## SrAg5Se4 [Immm]
r²SCAN results
energy of formation: -0.51 eV per atom

## Cu2Fe3Sn(PO4)6 [P1]
r2SCAN+U results
energy of formation: -2.04 eV per atom

## C14H12O8SZn [P2/c]
r2SCAN+rVV10 results
energy of formation: -0.51 eV per atom

## NaMnInBr4 [P21/m]
r2SCAN+U+rVV10 results
energy of formation: -1.19 eV per atom

## NaCaScCl6 [P-31c]
r2SCAN+rVV10 results
energy of formation: -2.53 eV per atom

## LaZnSn [P-6m2]
r²SCAN results
energy of formation: -0.72 eV per atom

## Y4BSe2S [I-4m2]
r²SCAN results
energy of formation: -1.72 eV per atom

## ZrTa5 [Cmmm]
r²SCAN results
energy of formation: 0.09 eV per atom